DFT results

Task: estimate the rev-vdW-DF2 result for the band of the O-H stretch of hydrogen-bonded OH bonded to two Al (the lower in wavenumber of 2 such; one mode per cell) at the reacting site after the step O-H* + MoOCl4 → O-MoOCl3* + HCl on hydroxylated α-Al2O3(0001) surface with 15.3 bridging OH groups per nm² (A_cell = 1.4 nm²) (remark: such values missed their lab check in r2SCAN+rVV10; the product may have lower forms).
Answer: harmonic wavenumber 3440 cm-1

Q: What does r2SCAN+rVV10 give for the band of the Si-O stretch of OH bonded to Si (mixed with the bend of OH bonded to Si; motion of the slab's own bonds; 8 modes per cell) at the reacting site before the step O-H* + HfBr4 → O-HfBr3* + HBr on hydroxylated (101) face of α-cristobalite SiO2 with 4.9 OH nm⁻² present as single silanols (A_cell = 1.6 nm²) (remark: such values missed their lab check in r2SCAN+rVV10)?
A: The harmonic wavenumber (intensity-weighted mean) is 919 cm-1 and the harmonic wavenumber with D in place of H is 872 cm-1.

Task: estimate the r2SCAN+rVV10 result for the band of the wag of BH2 bonded to Si and Sn (one mode per cell) at the reacting site after the step BH3(g) → BH2* + H* (at the two atoms of one dimer (bare Si and bare Sn)) on clean Si(001)-2×1 (2.4 nm² cell) (remark: the product may have lower forms).
Answer: harmonic wavenumber 745 cm-1 and harmonic wavenumber with D in place of H 600 cm-1

Task: estimate the rev-vdW-DF2 result for the band of the W-O stretch of O bonded to Mo and W (mixed with the Mo-O stretch of O bonded to Mo and W; one mode per cell) at the reacting site before the step MoO2Cl* → MoO2* + Cl* (earlier: MoO2Cl2 dissociates at its bond to Cl) on clean W(110) (A_cell = 1.1 nm²) (remark: such values missed their lab check in r2SCAN+rVV10; other bonds also changed, which the equation doesn't show).
Answer: harmonic wavenumber 465 cm-1

Task: estimate the PBEsol at r2SCAN's lattice result for the (O_i–C_i) defect complex in 4H-silicon carbide (4H polytype, charge -1, Cs symmetry, local vibrational mode: the highest of 5 found about its light atoms, mainly a stretch of C-C).
Answer: harmonic wavenumber 1384 cm-1

Q: What does RPBE at r2SCAN's lattice give for the (C_i–B_C) defect complex in diamond (carbon) (charge 0, C1 but nearly Cs symmetry, local vibrational mode: the 2nd highest of 2, mainly a stretch of C-C)?
A: The harmonic wavenumber is 1512 cm-1.

Q: What does r2SCAN+rVV10 give for the band of the umbrella of CH3 bonded to Al (one mode per cell) at the reacting site after the step AlMe3 → AlMe2* + Me* on clean Mo(110) (A_cell = 1.1 nm²) (remark: such values missed their lab check in r2SCAN+rVV10; the product may have lower forms)?
A: The harmonic wavenumber is 1180 cm-1 and the harmonic wavenumber with D in place of H is 921 cm-1.

Task: estimate the rev-vdW-DF2 result for the band of the symmetric C-H stretch of CH3 bonded to C (one mode per cell) at the reacting site after the step O-H* + AlEt3 → O-AlEt2* + C2H6 on hydroxylated monoclinic HfO2(-111) with terminal and bridging OH densities of 2.3 and 2.3 nm⁻² respectively (A_cell = 1.3 nm²) (remark: such values missed their lab check in r2SCAN+rVV10; the product may have lower forms).
Answer: harmonic wavenumber 2898 cm-1

Q: What does DFT (r2SCAN) give for the (B_Mg–B_Mg) defect complex in rock-salt magnesium oxide (charge +2, Ci symmetry, local vibrational mode: the 6th highest of 8, mostly of atoms other than the defect's B and B) (remark: its lab check passed, but had no case like this)?
A: The harmonic wavenumber is 860 cm-1 and the harmonic wavenumber (¹⁰B in place of ¹¹B at both of the defect's B) is 863 cm-1.

Task: estimate the DFT (r2SCAN) result for the (Si_Zn–Cu_Zn) defect complex in wurtzite zinc oxide (space group P63mc) (charge +2, C1 symmetry, local vibrational mode: the 2nd highest of 4) (remark: its lab check passed, but had no case like this).
Answer: harmonic wavenumber 818 cm-1 and harmonic wavenumber (³⁰Si in place of ²⁸Si at the defect's Si) 806 cm-1

Task: estimate the rev-vdW-DF2 result for the band of the rock of CH3 bonded to N (mixed with the antisymmetric deformation of CH3 bonded to N; the highest in wavenumber of 3 such; 3 modes per cell) at the reacting site after the step O-H* + Hf(NMe2)4 → O-Hf(NMe2)3* + HNMe2 on β-Si3N4(0001) functionalized with OH at 6.0/nm² and NH at 6.0/nm² (A_cell = 1.5 nm²) (remark: such values missed their lab check in r2SCAN+rVV10; the product may have lower forms).
Answer: harmonic wavenumber (intensity-weighted mean) 1245 cm-1

Q: What does RPBE give for Ga on Ge's site next to interstitial O in diamond-cubic Ge (space group Fd-3m) (at the measured lattice, charge -1, C1 but nearly Cs symmetry, local vibrational mode: the 2nd highest of 2)?
A: The harmonic wavenumber (64-site cell, one k-point) is 440 cm-1.